crystal & symmetry & functional & shear modulus of elasticity [GPa] & tensile modulus [GPa] & experiment \\
\hline
Mo3Ta & Fm-3m, No. 225 & r²SCAN & 110 & 288 & - \\
metallic lead & P63/mmc, No. 194 & r²SCAN & 8 & 23 & Pb (Fm-3m): shear modulus 5.4 GPa, Young's modulus 16 GPa (thin rod) \\
TlCuCdTe2 & Pnma & r²SCAN & 16 & 40 & - \\
InLaP2S6 & P21, No. 4 & r²SCAN & 12 & 31 & - \\
Co2FeSi6 & Cmcm, No. 63 & r²SCAN & 89 & 229 & - \\
YTa3O6 & P63/mcm & r²SCAN & 118 & 291 & - \\
In4Sb3P & Pmm2, No. 25 & r2SCAN+rVV10 & 24 & 63 & - \\
AuBiTe & C2/c, No. 15 & r2SCAN+rVV10 & 22 & 56 & - \\